Computed values

Si(100)-(2×1), with one F on each dimer atom, C atom (bonded to 3 H and N; one of 8 alike) of intact adsorbed Ti(NMe2)4, coverage 0.85 per nm²
functional: r2SCAN ΔSCF on r2SCAN+rVV10 geometries
remark: not checked against measurements; partly dissociated, with a bond stretched by over 18%; at best metastable, as a reacted form is lower
ΔBE(C 1s) referenced to C with 3 H neighbors and one N neighbor in gaseous Ti(NMe2)4, 8-atom average: 0.96 eV
initial-state part of the C 1s shift (relative to C bonded to 3 H and N in gaseous Ti(NMe2)4, a mean over 8 such atoms): 1.85 eV
final-state (screening) part of the C 1s shift (relative to C bonded to 3 H and N in gaseous Ti(NMe2)4, a mean over 8 such atoms): -0.89 eV

clean Mo(110), C atom (bonded to 2 H, O and C; one of 4 alike) of intact adsorbed Hf(OEt)4, coverage 0.65 per nm²
functional: PBEsol ΔSCF on r2SCAN+rVV10 geometries
remark: not checked against measurements
core-level C 1s binding-energy shift (relative to C bonded to 2 H, O and C in gaseous Hf(OEt)4, after adding the adsorbate-free surface's work function): -1.06 eV

low-cristobalite SiO2 (101) facet terminated by single silanols at 4.9/nm², C atom (in C6H17HfN2S; bonded to 3 H and C; one of 2 alike) of the adsorbed product of the step O-Hf(NEtMe)3* + H2S → O-Hf(NEtMe)2(SH)* + HNEtMe (earlier: Hf(NEtMe)4 binds at O-H and loses NEtMe as HNEtMe), coverage 0.61 per nm²
functional: HSE06 ΔSCF on r2SCAN+rVV10 geometries
remark: not checked against measurements; the product may have lower forms
C 1s BE shift referenced to C attached to 3 H and one C in TEMAHf vapor: -0.42 eV

OH-terminated 4H-SiC(0001) (one OH per surface Si atom), C atom (bonded to 3 H and Al; one of 2 alike) of intact adsorbed AlMe2(OiPr), coverage 1.02 per nm²
functional: HSE06 ΔSCF on r2SCAN+rVV10 geometries
remark: not checked against measurements; an idealized termination
ΔEB(C 1s) relative to gaseous Me2AlOiPr (reference C bound to 3 H and Al): -1.78 eV

hydroxylated α-Al2O3(0001) surface with 15.3 bridging OH groups per nm², C atom (in C6H16HfN2; bonded to 3 H and N; one of 2 alike) of the adsorbed product of the step O-H* + O-Hf(NEtMe)3* → (O)2Hf(NEtMe)2* + HNEtMe (earlier: Hf(NEtMe)4 binds at O-H and loses NEtMe as HNEtMe), coverage 0.73 per nm²
functional: PBEsol ΔSCF on r2SCAN+rVV10 geometries
remark: not checked against measurements; the product may have lower forms
carbon 1s core-electron binding-energy shift relative to C bonded to 3 H and N in gaseous Hf(NEtMe)4, averaged over 4 such atoms: -1.14 eV

fluorine-terminated m-HfO2(001) with a bridging F density of 7.6 nm⁻², C atom (bonded to 3 H and C; one of 2 alike) of intact adsorbed acetylacetone (enol), coverage 0.95 per nm²
functional: r2SCAN ΔSCF on r2SCAN+rVV10 geometries
remark: not checked against measurements; one of several forms of this termination; the surface is metastable, as it has a lower form
C 1s chemical shift relative to C bonded to 3 H and C in gas-phase Hacac, mean of 2 such atoms: 0.14 eV
initial-state part of the C 1s shift (relative to C bonded to 3 H and C in gaseous Hacac, a mean over 2 such atoms): 1.20 eV
final-state (screening) part of the C 1s shift (relative to C bonded to 3 H and C in gaseous Hacac, a mean over 2 such atoms): -1.06 eV

clean Cu(100), C atom (bonded to H, 2 C and Ru; one of 4 alike) of intact adsorbed Ru(EtCp)2, coverage 0.99 per nm²
functional: r2SCAN ΔSCF on r2SCAN+rVV10 geometries
remark: not checked against measurements; partly dissociated, with a bond stretched by over 18%; a charge-transfer final state, so the main line may lie higher
core-level C 1s binding-energy shift (relative to C bonded to H, 2 C and Ru in gaseous Ru(EtCp)2, a mean over 4 such atoms, after adding the adsorbate-free surface's work function): -0.36 eV
final-state (screening) part of the C 1s shift (relative to C bonded to H, 2 C and Ru in gaseous Ru(EtCp)2, a mean over 4 such atoms, after adding the adsorbate-free surface's work function): -2.12 eV

pristine β-Si3N4(0001), C atom (bonded to 3 H and N; C-N 1.45 Å; one of 3 alike) of intact adsorbed Zr(NEtMe)4, coverage 0.67 per nm²
functional: PBEsol ΔSCF on r2SCAN+rVV10 geometries
remark: not checked against measurements; the surface is metastable, as it has a lower form; partly dissociated, with a bond stretched by over 18%
core-electron binding-energy shift, C 1s, relative to C bonded to 3 H and N in Zr(NEtMe)4 gas, averaged over 4 such sites: 0.45 eV